formula  symmetry  case  theory  remark  result
monoclinic GaCuLa2Si  C2/m, monoclinic  -  r²SCAN  -  magnetization M 0.08 μB/atom
monoclinic Nb3Hf2C4  C2/m, monoclinic  -  r²SCAN  -  density 9.76 g/cm^3; E_coh 7.77 eV per atom; D(E_F) 0.32 per eV per atom
Ba2NiP  Cmcm  -  r²SCAN  -  magnetization M 0.00 μB/atom
orthorhombic Cu4Sc3Ge4(110) surface  Immm, orthorhombic  -  r²SCAN  on (110), nearest to Ge and Sc  r²SCAN barrier height ΔE‡ for dissociating adsorbed NH3 1.07 eV; E_TS for NH3 dissociation in r2SCAN -0.15 eV; r2SCAN dissociative adsorption energy of NH3 (adjacent fragments) -0.59 eV
CuBe2O2F  R-3m  -  r²SCAN  -  average volume per atom 8.4 Å^3/atom
La3GdO6  Pm  -  r²SCAN  -  largest site-resolved magnetic moment 6.85 μB; magnetization 0.00 T; energy by which FM order is favored over the best competing order -1 meV per magnetic atom
tetragonal CdK2O2  I4/mmm, tetragonal  neutral Cd monovacancy, Cd-rich limit  r²SCAN  -  energy of formation 2.85 eV
tetragonal InHg2LiTe4  I-42m, tetragonal  face: (1 1 0)  a search for surface states (r2SCAN+rVV10)  -  calculated total in-gap energy width of surface states 0.02 eV; calculated in-gap extent of occupied surface states above the bulk VBM 0.02 eV; calculated in-gap extent of unoccupied surface states below the bulk CBM 0.00 eV
tetragonal Sn2Al2Ba(001) surface  I4/mmm, tetragonal  -  r²SCAN  -  γ_surf 0.39 J/m^2
rhombohedral Pb2CaI6  R-3m, rhombohedral  -  DD-RSH-CAM with spin-orbit coupling  -  calculated energy by which the lowest direct gap exceeds the band gap with the DD-RSH-CAM functional 0.00 eV
tetragonal SrBaNa2As2  P4/nmm, tetragonal  -  r2SCAN+rVV10  -  E_form -1.05 eV per atom
rhombohedral NiEr2Sb2(10-14) surface  R3m, rhombohedral  -  RPBE  -  C adsorption energy (RPBE) 3.13 eV; RPBE adsorption energy of CH3 0.70 eV; ΔE(*C) − ΔE(*CH3) (GGA-RPBE) 2.43 eV
trigonal Rh11Ac2La2Ba2(0001) surface  P-3m1, trigonal  -  GGA-PBE  -  γ_surf 0.24 J/m^2
GeO2 doped to 10^15 cm⁻³ with aluminum and grown at 1050 °C in 10^0 bar of hydrogen with the anion chemical potential a fraction 1 of the way from the anion-poor to the anion-rich limit  -  -  Ours   (r2SCAN)  hydrogen from H2 or its compound with the anion, whichever gives it the lower chemical potential  E_F at 300 K 0.275 eV; log10 of the compensating charge concentration in cm⁻³ 12.82; base-10 logarithm of the equilibrium solubility in cm⁻³ 20.54; dopant supersaturation -2.42 eV
cubic Be7Ni16Dy6  Fm-3m, cubic  -  a learned potential, on a structure that the potential relaxed and DFT didn't  -  MLIP-relaxed volume (no DFT relaxation) 13.06 Å^3/atom; E_f (MLIP energy and geometry, not DFT-relaxed) -0.372 eV per atom; MLP-predicted formation energy with respect to competing phases for a structure relaxed by the MLP only, without DFT 91 meV per atom
tetragonal Al8Re4La  I4/mmm, tetragonal  -  r²SCAN  -  average volume per atom 16.6 Å^3/atom